Calculations on Sc2InGaO6 [Cm] with DFT-PBEsol yield a mean electron effective mass of 0.40 electron masses.

With DFT-r2SCAN, we obtain for BaH₂GeO₄ [I4̄2d] a mean electron effective mass of 0.43 electron masses.

Calculations on Sb₃N₅ [Cmcm] with DFT-PBEsol yield a mean electron effective mass of 0.10 electron masses.

With DFT (LDA), we obtain for Pb₉TiO₁₁ (lead titanium oxide) [P4] a mean electron effective mass of 0.45 electron masses.

With DFT (LDA), we obtain for Ge4SSeTe2 [Pm] (+1.12% shear strain between [100] and [010]) (remark: doubtful: the gap is so narrow that the bands may be inverted) a mean electron effective mass of 0.31 electron masses.

Calculations on Cu₃TeS₃Cl [R3m] with WC yield a mean electron effective mass of 0.58 electron masses.

Calculations on InGaAlN₃ (indium gallium aluminum nitride) [P3m1] with PW91 yield a mean electron effective mass of 0.12 electron masses.

Calculations on Se [P3₂21] with vdW-DF-C09 yield a mean electron effective mass of 0.41 electron masses.

Calculations on Ruddlesden–Popper Sr3Ti2O7 [I4/mmm] (-2.4% uniaxial strain along [110]) with LAK yield a mean electron effective mass of 0.68 electron masses.

Calculations on ZrPtGe [F-43m] with DFT-PBE yield a mean electron effective mass of 1.12 electron masses.

Calculations on ordered Mg₀.₃₇₅Zn₀.₆₂₅O [P3m1] (under +3% shear between [112̄0] and [0001]) with DFT-PBE yield a mean electron effective mass of 0.23 electron masses.

With DFT-r2SCAN, we obtain for KScHf₂O₆ (potassium scandium hafnium oxide) [Amm2] (external pressure of 10 GPa) (remark: doubtful) a mean electron effective mass of 3.14 electron masses.